- monoclinic ZrTi₃Ni₄In₂Sb₂ (C2): r2SCAN+rVV10 (remark: doubtful: it includes the strain energy of another functional's geometry) formation energy -0.6 eV per atom
- tetragonal CrPt₆In (P4/mmm): GGA-PBEsol (remark: doubtful) magnetocrystalline anisotropy (positive for an easy axis) -0.017 meV/atom, magnetocrystalline anisotropy per volume (positive for an easy axis) -0.185 MJ/m³
- Mo2Si (P-31m), +1.5% biaxial strain in the (0001) plane: DFT-LDA density of states within about 0.2 eV of the Fermi level 0.465 states/eV per atom
- CuAlSe2 (Pmn21): HSE computed band gap 0.9 eV; vs observed: CuAlSe2 (I-42d): band gap 2.72 eV (298 K, direct)
- C8H10N2 (P21/c), at 6 GPa: r²SCAN hole mass (harmonic mean over directions) 1.250 m_e
- tetragonal BaLuFe₂O₅ (P4/mmm): SevenNet-0 (machine-learned potential) elastic constant C44 29.27 GPa, Poisson's ratio (Hill average) 0.325, longitudinal speed of sound in a polycrystal 4.981 km/s, transverse speed of sound in a polycrystal 2.535 km/s, elastic Debye temperature 358.2 K
- trigonal WVSi₄C₆ (P3m1): SevenNet-0 (machine-learned potential) formation energy 0.0 eV per atom
- tetragonal CdZnSeTe (P4/nmm): GGA-PBEsol formation energy -0.3 eV per atom
- Fr9Bi2Sb (Immm): r²SCAN computed band gap 0.2 eV
- Pt2AgAuGa4 (Pm): HSE formation energy -0.5 eV per atom
- tetragonal FePt₂Ni (P4/mmm), +4.5% [110]/[001] shear strain: r2SCAN+SOC magnetic moment 1.3 μB per atom
- orthorhombic Cu₂SiSe₃ (Cmc2₁): GGA-PBEsol onset of strong absorption (10 per μm) 1.518 eV, reflectance at 589 nm 36.54 %, refractive index at 589 nm 3.785, extinction coefficient at 589 nm 0.981, refractive index at 193 nm 2.298, extinction coefficient at 193 nm 1.847